[RPBE] zinc oxide (P6_3mc, hexagonal), WZ phase, relaxed shear along [1-100] on (0001), constant P = −2 GPa, τ and γ referenced to the hydrostatic state: τ_true at shear strain γ = 36.8% = 8.30 GPa
[DFT-r2SCAN] In2O3 (Ia-3) doped with bromine to 9.5×10²⁰ cm⁻³ (2.08% of the oxygen sites), periodic charge-neutral doping, pristine r2SCAN lattice constants (remark: not checked against measurements): average relative lattice constant change expected on relaxing the supercell = 0.684 %, fractional lattice constant change divided by dopant number density = 7.17 Å3, calculated lattice-strain contribution to the doping-induced band gap change = -0.116 eV
[r2SCAN+rVV10] (-111) surface of monoclinic HfO2, hydroxylated with 2.3 terminal and 2.3 bridging OH per nm², reaction OH* + EtOH → OEt* + H2O (surface group's replacement), computational cell spanning 1.31 nm^2 (remark: not checked against measurements; the barrier may be largely the molecule's release from another site; the saddle covers only part of the step): energy barrier relative to the adsorbed reactants = 0.38 eV, E_TS relative to the separated reactants = -1.14 eV, activation barrier for the reverse reaction, starting from the adsorbed products = 0.09 eV, overall barrier for reaction and desorption, taken as the largest uphill energy difference from any earlier to any later state = 1.45 eV
[RPBE on r2SCAN geometries] ScAl (Pm-3m, cubic), solute Li atoms, Δμ_i ≤ 0 and vacancy E_f ≥ 0 as the only bounds on the rich limits, no limits from other compounds (remark: the same calculation in r2SCAN missed its lab check; this route is in doubt): equilibrium activation energy for diffusion by the Sc vacancy mechanism, relative to its most stable site (Sc-rich limit) = 3.42 eV, equilibrium activation energy for diffusion by the Al vacancy mechanism, relative to its most stable site (Sc-rich limit) = 2.99 eV, equilibrium activation energy for diffusion by the Sc vacancy mechanism, relative to its most stable site (Al-rich limit) = 1.67 eV, equilibrium activation energy for diffusion by the Al vacancy mechanism, relative to its most stable site (Al-rich limit) = 4.69 eV
[non-spin-polarized r2SCAN+rVV10//rev-vdW-DF2] Al(CH3)* → Al* + CH3* on Pt(111) (remark: the same calculation in rev-vdW-DF2 missed its lab check; these minima needn't be the lowest): forward energy barrier measured from the nearest reactant-side minimum along the reaction path = 0.074 eV, reverse activation barrier from the local minimum immediately after the transition state = 0.410 eV
[ωB97M-V//ωB97X-D3(BJ)] homogeneous gas-phase protolytic reaction between Ga(C2H5)2(CH3O) and CH3OH producing Ga(C2H5)(CH3O)2 and C2H6 (remark: this method missed its lab check on activation energies): H(TS) − H(separated reactants) at 298 K on the singlet (S = 0) surface = 45.9 kJ mol⁻¹
[DFT-r2SCAN] alpha-germanium, As–As defect pair (As_Ge–As_Ge), lowest-energy configuration for each charge state (remark: the pair may not be bound): double donor level (+2/+1) above E_v = 0.01 eV, linear pressure coefficient of ε(+2/+1) − E_VBM = 9 meV/GPa, ∂(E_CBM − ε(+2/+1))/∂P = 37 meV/GPa
[optB86b-vdW on r2SCAN geometries] zirconium diboride (P6/mmm, hexagonal), Pt diffusing by the vacancy mechanism, on the Zr sublattice, in a pair with one Zr vacancy (remark: not checked against measurements; an upper bound; activation energies built on it missed their lab check): migration energy in the (001) plane = 4.50 eV, highest saddle-point energy for solute jumps, relative to the most stable solute–vacancy pair = 1.19 eV
[r2SCAN+rVV10] fluorinated TiO2 anatase (101), 5.2 terminal and 5.2 bridging F atoms per nm², etch step *TiF2 + HCl(g) → *TiF2-Cl + H (on 1 O) (HCl splitting its H-Cl bond), lateral cell size: 1.16 nm²: Δμ_⊥ per cell (initial surface → adsorbed products, outward positive) = -0.01 e Å
[PBEsol on HSE06 geometries] rock-salt magnesium oxide, N–H defect pair (N_O–H_i), charge -1, spin 1/2, about Cs symmetry, nucleus: Mg with 1 H at 1.85 Å, 1 N at 2.03 Å and 5 O at 2.09 to 2.26 Å, 1.85 Å from the atom with the most spin (remark: this charge is never the stable one): C_Q(²⁵Mg) = -9.42 MHz, Voronoi spin population of the atom = 0.003 electrons
[DD-r2SCAN] c-silicon, Au–Ge defect pair (Au_Si–Ge_Si), net spin moment: 3 μB for charge 0, 2 μB for charge -1, metastable defect configuration for charge -1 (remark: the spin is unsure; the pair isn't bound at some charges): mass-weighted atomic displacement between the relaxed 0 and -1 charge states = 2.37 amu^½ Å, largest atomic displacement between the 0 and -1 charge states = 0.12 Å
[ωB97M-V//ωB97X-D3(BJ)] the gas-phase protolysis Ru(OH)2Cl2 + H2O → Ru(OH)3Cl + HCl (remark: this method missed its lab check on transition metals' reaction enthalpies): Δ_rH(298 K) = 13.1 kJ mol⁻¹, ΔG_rxn (100 °C, 1 bar) = 21.1 kJ mol⁻¹, ΔG_rxn (200 °C, 1 bar) = 23.1 kJ mol⁻¹, ΔG_rxn (300 °C, 1 bar) = 25.0 kJ mol⁻¹, ΔG_rxn (400 °C, 1 bar) = 26.9 kJ mol⁻¹
[DFT-r2SCAN] In-Ga-Zn oxide (amorphous, 3:2:1 metal atomic ratio), O atom (bonded to 1 In and 2 Ga; to 2 In and 2 Ga without the defect; 2.35 Å from the defect) at an O vacancy (charge +2; the missing O was bonded to 1 In and 2 Ga; nearest metals Ga at 1.9 Å, Ga at 2.1 Å, In at 2.1 Å, In at 3.3 Å and Ga at 3.5 Å) (remark: such values missed their lab check; a learned potential made the glass; includes a lasting rearrangement of the glass): ¹⁷O quadrupolar coupling constant C_Q = 4.80 MHz, asymmetry parameter of the nuclear quadrupole interaction = 0.61
[DFT-HSE06] In vacancy near the pseudomorphic In0.5Ga0.5As/InP(001) interface, 6.7 Å from interface 1 on the InP side, site with 4 P neighbors (remark: one site in one model; one charge is only metastable; the defect moves or rebonds away from this site; not converged with the cell's size; this method missed its lab check): Franck–Condon (vertical) charge transition level, 0 → -1, above the In0.5Ga0.5As valence band edge = 0.98 eV, structural relaxation energy after vertical charging, q = 0 to q = -1 = 0.20 eV, Franck–Condon (vertical) charge transition level, -1 → 0, above the In0.5Ga0.5As valence band edge = 0.56 eV, structural relaxation energy after vertical charging, q = -1 to q = 0 = 0.22 eV, ΔQ between the relaxed geometries of charge states 0 and -1 = 3.6 amu^½ Å
[DFT-PBEsol] Ni_5 cluster on α-cristobalite SiO2(101) (2.4 OSiMe3/nm², 2.4 OH/nm²), most favorable adsorption geometry found, cluster unreacted with the surface (remark: the same calculation in r2SCAN+rVV10 missed its lab check; may include a change of the surface itself; an atom lies within the surface; rests on an intact structure that is metastable against reacting with the surface): formation energy per metal atom (reference: bulk metal) = 2.27 eV, average binding energy per atom of the supported cluster, free-atom reference (positive = bound) = 3.19 eV, E_3 + E_2 − E_N (adsorbed clusters, N the total number of atoms) = 2.73 eV
[DFT-r2SCAN] IrSi (Pnma), free-standing 3.14 nm thick (001) film, 40 atomic layers, both faces Si-terminated and cut 0.89 Å above the next Ir layer: g(E_F), electronic density of states per atom at the Fermi level = 0.358 states/(eV atom)